DFT results

According to PBEsol, Pb-substituted polar orthorhombic HfO2 with Pb on 9.38% of cation sites and 4.69% of the O sites vacant to compensate it (at zero stress, one Hf29Pb3O61 SQS realization, spatially uniform switching, roles of polar and spacer layers exchanged) (remark: not checked against measurements) has a polarisation switching barrier of 58.1 meV per formula unit, an energy of the switched state relative to the initial state, with the dopant sites unchanged of 46.7 meV per formula unit and a spontaneous polarization Ps (half the switched charge along c) of 42.7 μC cm⁻².

According to r2SCAN+rVV10, Al0.75Sc0.25N, layered hexagonal, buckling suppressed by constraint, Y dopant on 2.08% of cation sites (σ = 0, single SQS configuration, Al35Sc12YN48) has a Q_Bader(Al), mean of 2.51 e, a Q_Bader(Sc), mean of 1.88 e, a Q_Bader(Y), mean of 1.95 e and a Q_Bader(N), mean of -2.34 e.

According to r2SCAN+rVV10, the band of the Mo-Cl stretch of Cl bonded to Mo (one mode per cell) at the reacting site after the step MoO2Cl2 → MoOCl2* + O* on pristine Ru(0001) (lateral cell size 1.0 nm²) (remark: not checked against measurements; the product may have lower forms) has a per-cell infrared absorption intensity for light polarized normal to the surface of 38 km/mol.

At the harmonic transition-state theory on optB88-vdW//rev-vdW-DF2 level, the reaction HCOO* → HCO* + O* on W(110) (remark: the same calculation in rev-vdW-DF2 missed its lab check on barriers; the saddle has no imaginary mode on a rigid slab; the saddle is mainly another motion than the bond's breaking) shows a log10(kf/s⁻¹) at 200 °C of 11.4, a log10(kf/s⁻¹) at 300 °C of 11.7, a log10(kf/s⁻¹) at 400 °C of 11.9 and a 300 °C reverse rate constant per site at unit coverages, log10(k/s⁻¹) of -3.5.

According to HSE06, carbon substituting for oxygen (CO) in ferroelectric orthorhombic HfO2 (global-minimum configuration found for each charge state) (remark: not checked against measurements) has a trace of the relaxation volume tensor for q = +1, EF at the VBM of 4.2 Å3 and a relaxation volume for q = +1, EF at the CBM of 5.6 Å3.

According to r2SCAN, fluorine incorporated in place of oxygen in an amorphous oxide of In, Ga and Zn in the atomic ratio 2:1:1 (EF = EC, relative to ½F2 and ½O2, O site with In neighbors at 2.10, 2.17, 2.19 and 2.38 Å in the pristine host) (remark: a learned potential made the glass; not checked against measurements; one site in one model; in a larger cell the conduction band may take its electrons; the ion has left its site, so it's more like an interstitial near a neutral vacancy) has a defect formation energy, q = -1 of 0.81 eV.

At the r2SCAN molecular dynamics level, one impact of a neutral 6.8 eV Xe atom on pristine Pt(111) (approach at 45° from perpendicular, extrapolated incoming path passing two first-layer Pt atoms at 1.31 and 1.61 Å, target temperature 0 K) (remark: one trajectory, not a mean) shows a kinetic energy of all atoms neither sputtered nor reflected at the end of the run (422 fs) of 0.99 eV, an increase in potential energy at the end of the 422 fs run of 0.97 eV and a cumulative energy removed by heat-bath damping at the end of the run (t = 422 fs) of 0.66 eV.

According to HSE06, Si on C's site near the interface of SiO2 on 4H-SiC(1-100) (0.2 Å into the amorphous SiO2 from interface 1, at a site bonded to 1 O + 3 Si) (remark: one site in one model) has a spin-only total magnetic moment of the supercell, charge state 0 of 0.00 Bohr magnetons, a shortest bond length of the Si atom, to O, charge state 0 of 1.645 Å and an IAO partial charge on Si (charge state 0) of 0.37 e.

According to rev-vdW-DF2, Ga-for-Sn substitution in a freestanding 1T-phase SnS2 monolayer (remark: its spin or shape changed in this method; a lower bound, as the guest's own compounds aren't counted; not checked against measurements) has a neutral-state formation energy at Sn-rich chemical potentials, with solid gallium as the Ga source of 1.00 eV and a neutral-state formation energy at S-rich chemical potentials, with solid gallium as the Ga source of -0.11 eV.

According to r2SCAN-D4//ωB97X-D3(BJ), the Cl⁻ + ZrCl3(PH3)⁺ ion-pair channel of gas-phase ZrCl4(PH3) under electron impact (remark: not checked against measurements) has a thermochemical threshold at 0 K of 7.57 eV.

At the LAK on r2SCAN geometries level, an O atom (neighbours In at 2.04 Å (which has 4 O), In at 2.20 Å (5 O), In at 2.36 Å (5 O), In at 2.47 Å (6 O); 2.14 Å from the defect) at an O vacancy (charge +1; the missing O was bonded to 2 In and 1 Ga; nearest metals In at 1.7 Å, Ga at 2.0 Å, In at 2.3 Å, In at 3.0 Å and In at 3.4 Å) in amorphous multicomponent oxide with In, Ga and Zn cations in a mole ratio of 3:1:1 (remark: a learned potential made the glass; it may ionize in a larger cell; this form is never the stable one in HSE06) shows a s-projected atomic spin population (PAW sphere) of 0.007 electrons and a p-electron spin moment of the atom within its PAW sphere of 0.047 electrons.

At the CCSD(T)//ωB97X-D3(BJ) level, the gas-phase dissociative ionization e⁻ + CH2=CMeCOOMe → CH3C(CH2)CO⁺ + OCH3 + 2 e⁻ (parent molecule: methyl methacrylate) shows a thermochemical threshold at 0 K of 10.94 eV.